Simulation summary

orthorhombic BeHg3Te4 in No. 38, Te-site I (next to 1 Be and 3 Hg), on 1 of 16 sublattice sites | BEEF-vdW | calculated gap between filled and empty levels: 0.000 eV